According to PBEsol+DMFT, BaMnSb2 [P4/nmm, #129] has a calculated energy gap of 0.0 eV.